Calculated properties

RhCoMnHf (F-43m, no. 216) was studied in hybrid DFT (HSE06), where its E_form equals -0.70 eV per atom.

Within PET-OMAD-S (machine-learned potential), Ti₄W (C2/m, no. 12) is found to have a lowest optical phonon frequency at Γ (imaginary shown as negative) of 106.4 cm-1.

SrBaCsO₆I (R3, no. 146) was studied in DFT (LDA) (remark: doubtful: it includes the strain energy of another functional's geometry), where its E_form equals -2.09 eV per atom.

PbHgCa₂ (Fm-3m, no. 225) was studied in DFT (PBEsol), where its lowest optical phonon frequency at Γ (imaginary shown as negative) equals 48.13 cm-1.

Within hybrid DFT (HSE06), CuV₅ (Cmmm, no. 65) is found to have an E_form of 0.06 eV per atom.

Sn₂ZnFeO₆ (R3, no. 146) was studied in DFT (PBEsol), where its lowest optical phonon frequency at Γ (imaginary shown as negative) equals 112.0 cm-1.

Within DD-RSH-CAM, Cd₂Ag₂I₃Cl₃ (Cm, no. 8) is found to have a theoretical band gap Eg of 3.12 eV.

Within DFT (r2SCAN), InCs₃Cl₆ (R-3, no. 148) is found to have a theoretical band gap Eg of 4.44 eV.